Computed values

- La2Pt8P [Amm2], +0.8% uniaxial strain along [100]: DFT (PBEsol) density of states within about 0.4 eV of the Fermi level 0.456 states/eV per atom, energy relative to the unstrained cell 0.780 meV/atom, uniaxial stress, positive in tension 1.703 GPa
- Fe2Al9 [P21/c]: HSE06 hybrid DFT density of states within about 0.4 eV of the Fermi level 0.307 states/eV per atom
- V15Fe [Cmmm], at 4 GPa: MS0 density of states within about 0.4 eV of the Fermi level 1.409 states/eV per atom
- Mn$_2$RuGa [P4/mmm]: DFT-LDA density of states within about 0.4 eV of the Fermi level 0.804 states/eV per atom, largest spin moment on one atom 2.825 μB
- Nb$_3$VO$_8$ [Pmmm], -0.8% [100] uniaxial strain: r2SCAN meta-GGA density of states within about 0.4 eV of the Fermi level 0.393 states/eV per atom, spin polarisation near the Fermi level 44.88 %, largest spin moment on one atom 1.991 μB, energy relative to the unstrained cell 0.658 meV/atom, uniaxial stress, positive in tension -1.944 GPa
- TiMo$_2$TaO$_8$ [P$\bar{6}$m2]: rev-vdW-DF2 density of states within about 0.4 eV of the Fermi level 0.270 states/eV per atom, spin polarisation near the Fermi level -12.68 %, largest spin moment on one atom 0.335 μB
- SnTiSe4 [P-42c]: r2SCAN meta-GGA density of states within about 0.4 eV of the Fermi level 0.166 states/eV per atom
- LaSb2 [P4/nmm]: r2SCAN meta-GGA (remark: doubtful: it relaxed to a cell whose proportions differ from the given one's by over 8%) density of states within about 0.4 eV of the Fermi level 0.743 states/eV per atom
- NbS2 [Pa-3]: r2SCAN+D3(BJ) density of states within about 0.4 eV of the Fermi level 0.895 states/eV per atom, shear modulus (Hill average) 38.33 GPa, Young's modulus (Hill average) 104.7 GPa, energy relative to the P63/mmc structure 389.2 meV/atom, Poisson's ratio (Hill average) 0.366, longitudinal speed of sound in a polycrystal 6.226 km/s
- Y$_6$In$_3$O$_2$ [I4/mmm]: MS-PBEl density of states within about 0.4 eV of the Fermi level 0.520 states/eV per atom
- Zr$_4$SnSe$_6$Te$_4$ [P3m1]: SG4 density of states within about 0.4 eV of the Fermi level 0.261 states/eV per atom
- V2Sn2S3Se5 [P3m1], spins ferromagnetic: MGGAC density of states within about 0.4 eV of the Fermi level 0.361 states/eV per atom, spin polarisation near the Fermi level 72.17 %, largest spin moment on one atom 1.541 μB
- Hf$_3$Pd$_4$Si$_4$ [Immm]: DFT (PBEsol) density of states within about 0.4 eV of the Fermi level 0.333 states/eV per atom
- MnRu$_2$Li [R$\bar{3}$m], at 6 gigapascals: r2SCAN meta-GGA density of states within about 0.4 eV of the Fermi level 0.916 states/eV per atom, largest spin moment on one atom 2.225 μB
- V$_4$ZrS$_{10}$ [P$\bar{3}$m1]: rev-vdW-DF2 density of states within about 0.4 eV of the Fermi level 0.603 states/eV per atom, spin polarisation near the Fermi level 16.47 %, largest spin moment on one atom 0.671 μB
- CuIn$_6$Sb$_2$ [P$\bar{6}$2m], P$\bar{6}$2m site ordering, fraction of unlike pairs = 50%: BEEF-vdW density of states within about 0.4 eV of the Fermi level 0.447 states/eV per atom
- In$_5$GaN$_3$As$_3$ [P3m1], at 5 gigapascals: SCAN density of states within about 0.4 eV of the Fermi level 0.273 states/eV per atom
- Mg$_2$Cu$_2$BiSb [P$\bar{4}$m2]: r2SCAN meta-GGA density of states within about 0.4 eV of the Fermi level 0.126 states/eV per atom, shear modulus (Hill average) 37.75 GPa, Young's modulus (Hill average) 95.78 GPa, elastic constant C11 123.9 GPa, elastic constant C12 33.24 GPa, elastic constant C13 50.07 GPa
- C12H12Cl4AgN2 [P-1], on the lattice of C12H12Cl4CuN2: r2SCAN+D3(BJ) (remark: doubtful: a missing or small moment may come from starting with too little spin, or none) density of states within about 0.4 eV of the Fermi level 0.085 states/eV per atom
- Sr$_2$HfNiO$_6$ [P4/mmm], P4/mmm site ordering, fraction of unlike pairs = 33%: r2SCAN meta-GGA density of states within about 0.4 eV of the Fermi level 0.521 states/eV per atom, largest spin moment on one atom 0.696 μB, spin polarisation near the Fermi level 18.51 %
- W2V2STe7 [P3m1]: rev-vdW-DF2 density of states within about 0.4 eV of the Fermi level 0.424 states/eV per atom, spin polarisation near the Fermi level -5.99 %, largest spin moment on one atom 0.827 μB
- SrRhAs [P213]: rMS-RPBEl density of states within about 0.4 eV of the Fermi level 0.323 states/eV per atom
- ScAgZn$_4$ [P6$_3$mc]: HSE06 hybrid DFT density of states within about 0.4 eV of the Fermi level 0.406 states/eV per atom
- LaSi$_3$ [Pm$\bar{3}$m]: r2SCAN meta-GGA density of states within about 0.4 eV of the Fermi level 0.497 states/eV per atom, shear modulus (Hill average) 49.43 GPa, Young's modulus (Hill average) 121.7 GPa, elastic constant C11 133.0 GPa, elastic constant C12 45.78 GPa, elastic constant C13 48.50 GPa
- Mn$_6$Fe$_3$Co$_2$Ni [Cc]: DFT (PBEsol) density of states within about 0.4 eV of the Fermi level 1.322 states/eV per atom, energy relative to the Cm order with 67% unlike pairs 0.421 meV/atom
- Fe5Al3 [Immm]: DFT (PBEsol) density of states within about 0.4 eV of the Fermi level 1.084 states/eV per atom, spin polarisation near the Fermi level -13.75 %, largest spin moment on one atom 2.168 μB
- Cd4Ag4Bi3Sb [I4mm]: WC density of states within about 0.4 eV of the Fermi level 0.338 states/eV per atom
- Pt$_4$PdCo$_7$ [P$\bar{1}$]: BEEF-vdW density of states within about 0.4 eV of the Fermi level 1.093 states/eV per atom, spin polarisation near the Fermi level -63.95 %, largest spin moment on one atom 1.806 μB
- Fe2Co7Pt3 [Cm], -3% biaxial strain in the (001) plane: HSE12s (remark: doubtful: the run may have ended in a false, metastable or unconverged electronic or spin state) density of states within about 0.4 eV of the Fermi level 0.254 states/eV per atom, spin polarisation near the Fermi level -21.34 %, largest spin moment on one atom 3.527 μB
- Hf3Zr2TaN6 [P3m1]: DFT (PBEsol) density of states within about 0.4 eV of the Fermi level 0.278 states/eV per atom, shear modulus (Hill average) 172.9 GPa, Young's modulus (Hill average) 431.6 GPa, elastic constant C11 547.5 GPa, elastic constant C12 153.0 GPa, elastic constant C13 151.3 GPa
- TaNb6WC4 [P3m1], at 2 GPa: r2SCAN meta-GGA density of states within about 0.4 eV of the Fermi level 0.381 states/eV per atom
- FePd$_5$Sb [P4/mmm], -0.75% [110] uniaxial strain: HSEsol density of states within about 0.4 eV of the Fermi level 0.199 states/eV per atom, largest spin moment on one atom 3.932 μB